Calculated properties

formula & symmetry & case & observed & theory & remark & result \\
\hline
AlInO$_3$ & R3c & (11$\bar{2}$0)-oriented surface, t$_{film}$ = 10.4 Å & - & PBEsol & - & ionization energy 6.67 eV \\
GeSeSnTe & Pm & 2D sheet, 1 layer thick & - & rev-vdW-DF2 & doubtful & cleavage energy E$_{cl}$ 0.52 J m-2 \\
WRuO4 & P-421m & - & - & PET-OMat-S (machine-learned potential) & - & incompressibility 234 GPa \\
SnGe3SSe3 & Pm & Bi substituting for Ge (next to 1 S and 2 Se), 1 in 12 & - & r2SCAN & doubtful: it includes the strain energy of another functional's geometry & energy of substitution 0.64 eV \\
rutile titania & - & (100)-oriented surface, t$_{film}$ = 11.5 Å & bulk TiO2 (rutile, P42/mnm): band gap 3.0 eV (bulk) & RPBE & - & computed band gap E$_g$ 2.09 eV \\
TaGe2 & P6222 & (0001) surface, 9.0 Å film & - & PBE & - & electron work function 4.31 eV \\
CdMg$_5$O$_6$ & C2/m & (100)-oriented surface, t$_{film}$ = 9.2 Å & - & r2SCAN & - & EA 3.11 eV \\
Mg$_3$O$_4$Zn & - & film, in (100) orientation,, t ≈ 8 Å, outermost Mg atoms replaced with Sn & - & HSE06@PBE & - & ionization energy 4.95 eV \\
Co3NiSi8 & Cmmm & neutral Si vacancy (next to 2 Co and 2 Ni), 24-atom cell & - & PBE & - & electronic DOS in a window of about ±0.4 eV centered on the Fermi energy 0.382 states/eV per atom \\
HfS$_6$Zr$_2$ & - & neutral vacancy on the Zr sublattice in a sheet, 27-atom supercell & - & r2SCAN & doubtful & ionization energy 6.73 eV \\
InSb & - & (110) film, about 9 Å thick, with As for the outermost Sb & - & HSE06@PBE & - & computed band gap E$_g$ 0.95 eV \\
Al$_2$As$_2$GaP & P1 & - & - & PET-MAD-S 1.6 (machine-learned potential) & - & longitudinal sound velocity v$_l$ (polycrystalline) 5.744 km/s; aggregate shear-wave velocity V$_S$ 3.316 km/s; θ$_D$ from elastic constants 390.8 K \\